Calculated properties

* fergusonite LuNbO4 (space group C2/c): HSE06 highest Γ-point phonon frequency of the simulation cell 832.4 cm^-1
* BiSbSe2Te (space group #8): rVV10 highest Γ-point phonon frequency of the simulation cell 167.0 cm^-1, energy relative to the composition-weighted average of Sb2Se2Te and Bi2Se2Te in their R3m forms 1.428 meV/atom
* BaCaBi2O4I2 (space group Amm2): r²SCAN highest Γ-point phonon frequency of the simulation cell 535.7 cm^-1, energy relative to the composition-weighted average of CaBiO2I and BaBiO2I in their Cmcm forms 12.37 meV/atom
* HgTe (space group #136): LDA highest Γ-point phonon frequency of the simulation cell 145.8 cm^-1
* RbCuCl2 (space group #12): PBEsol highest Γ-point phonon frequency of the simulation cell 426.5 cm^-1
* ordered BaSb0.5As1.5Bi (space group #1): PBEsol highest Γ-point phonon frequency of the simulation cell 211.0 cm^-1, energy relative to the composition-weighted average of BaAs2Bi and BaSb2Bi in their C2/m forms 5.369 meV/atom
* GaIn4As3N2 (space group #44): PBEsol highest Γ-point phonon frequency of the simulation cell 569.1 cm^-1, energy relative to the composition-weighted average of GaIn4N5 and GaIn4As5 in their Imm2 forms 103.6 meV/atom
* ordered K0.5Na0.5AgC2N2 (space group #10): GAM highest Γ-point phonon frequency of the simulation cell 2193 cm^-1, energy relative to the composition-weighted average of NaAgC2N2 and KAgC2N2 in their R-3m forms 3.636 meV/atom